At the HSE level, Sc(Si) in 3C-silicon carbide (space group F-43m) (3C polytype, charge 0, spin 1/2, about C3v symmetry, nucleus: C with 4 Si at 1.88 to 1.89 Å, 2.82 Å from the atom with the most spin, mean of 3 alike) shows a principal ¹³C hyperfine value (smallest in size) of 5.26 MHz, a principal ¹³C hyperfine value (middle in size) of 5.54 MHz, a principal ¹³C hyperfine value (largest in size) of 25.4 MHz and a core-polarization part of the isotropic ¹³C hyperfine coupling of -7.15 MHz.

At the HISS level, V_O near the interface of SiO2 on Si0.75Ge0.25(110), Si0.75Ge0.25 lattice-matched in plane to Si (2.4 Å deep in amorphous SiO2 from interface 1, site coordinated to 2 Si, EF = 0 measured from the Si0.75Ge0.25 VBM, molecular O2 reference) (remark: one site in one model; not checked against measurements) shows a formation energy (charge +1) of 8.36 eV and a formation energy (charge 0) of 5.95 eV.

According to rev-vdW-DF2, the band of the skeletal bend at CH bonded to two C and three Mo (mixed with the symmetric Mo-C stretch of CH bonded to two C and three Mo; the 4th highest in wavenumber of 5 such; one mode per cell) at the reacting site after the step Pt(MeCp)Me3 → Pt(MeCp)Me2* + Me* on Mo(110) with no preadsorbed species (cell area 1.1 nm²) (remark: such values missed their lab check in r2SCAN+rVV10; other bonds also changed, which the equation doesn't show; the product may have lower forms) has a harmonic wavenumber of 360 cm-1.

According to rev-vdW-DF2, an ordered monolayer of the carboxylic acid C19H38O2 (R-COOH → RCOO* + ½ H2, R = octadecyl) on bare β-Mo2N(001) (3.69 molecules per nm², 2 per cell) (remark: this kind of calculation missed its lab check; r2SCAN+rVV10's magnetism here may be an artefact; such changes were mostly too negative) has a change in work function on coating of -0.91 eV.

At the HISS level, an undercoordinated C atom with three Si neighbours near the interface of 4H-SiC/SiO2 on the polar faces of the 4H-SiC (0.8 Å into the 4H-SiC from interface 2, the C face, (000-1), of 4H-SiC against SiO2, total charge +1, reaction: C-H → bare C + H in a nearby bond) (remark: one path at one site in one model; the products have a lower arrangement; the same calculation in HSE06 missed its lab check) shows a reverse barrier of 0.79 eV.

At the PBEsol at r2SCAN's lattice level, the H(i)-O(i) complex in bixbyite yttrium oxide (charge -1, C1 symmetry, local vibrational mode: the 3rd highest of 5, a bend or wag of H across its bond to O) shows a harmonic wavenumber of 828 cm-1.

At the GGA-PBEsol level, the band of the symmetric Si-O stretch of O bonded to C and Si (the lower in wavenumber of 2 such; one mode per cell) at the reacting site after the step O-H* + SiPh(OMe)3 → O-SiPh(OMe)2* + MeOH on hydroxylated α-Al2O3(0001) surface with 15.3 bridging OH groups per nm² (cell area 1.4 nm²) (remark: not checked against measurements; the product may have lower forms) shows an infrared intensity (per cell, field normal to the surface) of 0.6 km/mol.

According to PBEsol at r2SCAN's lattice, Ga on Hf's site next to N on O's site in HfZrO4 (space group Pc) (polar orthorhombic phase, Hf and Zr in alternate (001) planes, charge +3, at a 3-fold site of O, C1 symmetry, local vibrational mode: the highest of 2 found about its light atoms) (remark: its lab check passed, but had no case like this; further local modes may be missing) has a harmonic wavenumber of 1199 cm-1.

At the r2SCAN molecular dynamics level, one impact of a neutral 35 eV Ar atom on Cl-dosed clean Cu(111), 9.1 Cl atoms/nm² (perpendicular incidence, impact site 0.1 Å from the centre of the largest hollow among the top atoms, path missing Cu (0.5 Å below the top) by 0.09 Å and Cu (2.5 Å below the top) by 1.39 Å, slab temperature 0 K, at the time of peak projectile force) (remark: one trajectory, not a mean) shows a force on the projectile of 98.2 eV/Å, a distance from the projectile to the nearest Cu atom of 1.30 Å, a depth of the projectile (below the host's highest atom, negative above it) of -0.71 Å and a kinetic energy of the projectile of 5.60 eV.

At the RPBE//r2SCAN+rVV10 level, the etch step (*N)(*O)2Si(NH2) + HCl(g) → (*O)2SiCl(NH2) + *NH (HCl breaking the Si-N back bond) on NH2/OH/NH-terminated a-Si2N2O (1.7, 3.4 and 3.4 groups/nm², respectively) (central Si with r(Si–O) = 1.63, 1.64 Å and r(Si–N) = 1.71, 1.72 Å before reaction, scissile bond 1.72 Å, A_cell = 1.18 nm²) (remark: r2SCAN+rVV10 missed its lab check on barriers; its edge-sharing tetrahedra may be unusually reactive; one patch of a glass that a learned potential made; one site of one small amorphous model; the surface is metastable, as it has a lower form) shows a transition-state energy (relative to the separated reactants) of 1.24 eV and a reverse barrier (from an intermediate) of 0.70 eV.

According to harmonic transition-state theory on r2SCAN+rVV10//rev-vdW-DF2, the reaction Ru(C6H6)(chd)* → Ru(chd)* + C6H6* on Ru(10-15) precovered with 5.9 CO per nm² (1.69 nm² cell, chd: 1,3-cyclohexadiene) (remark: the same calculation in rev-vdW-DF2 missed its lab check on clean surfaces' barriers; an adsorbate's ring lies on the surface, and has nearly left its metal; the barrier may be too high, as the path starts above the reactants' lowest state; may be too fast, as any rise to the separated fragments isn't counted) has a log10 of the forward rate constant in s⁻¹ (200 °C) of 6.3, a log10 of the forward rate constant in s⁻¹ (300 °C) of 7.4 and a log10 of the forward rate constant in s⁻¹ (400 °C) of 8.3.

At the r2SCAN on HSE06 geometries level, the Ti(In)-Zn(In) complex in bixbyite indium oxide (charge +1, spin 1/2, on the In site with 6 O at a mean 2.19 Å and the In site with 6 O at a mean 2.19 Å, about C1 symmetry, nucleus: In with 6 O at 2.12 to 2.26 Å, 2.26 Å from the atom with the most spin) (remark: a lower, rearranged state exists) shows a quadrupole coupling eQVzz/h of ¹¹⁵In of 156 MHz and a net spin on the atom (in its Voronoi cell) of -0.005 electrons.

At the PBE0-D3(BJ)//ωB97X-D3(BJ) level, the reaction of gaseous Pt(CH3)2(cod) with SiH(CH3)3 to give PtH(CH3)(cod) and Si(CH3)4 (cod: 1,5-cyclooctadiene) (remark: not checked against measurements; part of the path wasn't followed, so the barrier may be higher) shows a transition-state enthalpy at 298 K (relative to the separated reactants, singlet path, step 2 of 2) of 78.9 kJ/mol.

At the PBEsol on rescaled r2SCAN geometries level, an unsupported (101) film with a thickness of 0.33 nm, made of diplatinum silicide (space group I4/mmm) (3-atomic-layer slab, both surfaces Pt-terminated, unrelaxed spacing of 0.82 Å to the subsurface Si layer, T = 300 K, transport along [010]) (remark: not checked against measurements) shows a ballistic conductance per width (Fermi level shifted by -0.2 eV) of 4.64 G₀/nm, a ballistic conductance per width (Fermi level shifted by -0.1 eV) of 4.58 G₀/nm, a ballistic conductance per width (Fermi level shifted by +0.1 eV) of 3.04 G₀/nm and a ballistic conductance per width (Fermi level shifted by +0.2 eV) of 2.36 G₀/nm.

At the harmonic transition-state theory on rev-vdW-DF2 level, the reaction (Cp)* → cyclo[CCHCHCHCH]* + H* on Si-terminated NiSi2(111) precovered with 7.8 O per nm² (1.15 nm² cell) (remark: this method missed its lab check on clean surfaces' barriers; the surface itself rearranges; the layer rearranges into a lower form than its reference; the layer has a lower arrangement that the search missed; counts from the reactant's rearranged layer; the search may have missed a lower arrangement of the layer; may include a further rebuilding of the surface; may be too fast, as any rise to the separated fragments isn't counted) shows a log10 of the forward rate constant in s⁻¹ (200 °C) of -1.8, a log10 of the forward rate constant in s⁻¹ (300 °C) of 0.9 and a log10 of the forward rate constant in s⁻¹ (400 °C) of 2.8.

At the HSE06 on r2SCAN geometries level, a Zn atom (neighbours O at 1.83, 1.89 and 1.94 Å; nearest metal Zn at 2.65 Å; 2.32 Å from the defect) at an O vacancy (charge +2; the missing O was bonded to 2 In and 2 Zn; nearest metals Zn at 2.3 Å, Zn at 2.4 Å, In at 2.4 Å, In at 2.7 Å and Zn at 2.9 Å) in a-InZnO (In:Zn = 1:5) (remark: such values missed their lab check; a learned potential made the glass) shows a quadrupole coupling C_Q of ⁶⁷Zn of 55.1 MHz and a field-gradient asymmetry η of 0.52.